Calculated properties

## NaLi2AcBi2 [P-3m1, #164]
SevenNet-0 (machine-learned potential) results
volume per atom: 27.5 Å³/atom

## K2SrO2 [P-3m1, #164]
MACE-MPA-0 (machine-learned potential) results
frequency of the lowest Γ-point optical mode (negative values denote imaginary frequencies): 79.23 cm⁻¹

## ScInS3 [Cmc21]
r2SCAN+D3(BJ) results
median ħω of optical transitions: 5.416 eV

## Hf4Ru3Zn [P4/mmm, #123], pressure: 2 GPa
MACE-MPA-0 (machine-learned potential) results
volume per atom: 17.1 Å³/atom